DFT results

silicon arsenide, neutral vacant silicon site (site 3 of 3) in a sheet, arsenic-rich, 36 atoms/cell | HSE06 (remark: doubtful: it includes the strain energy of another functional's geometry) | formation energy 2.1 eV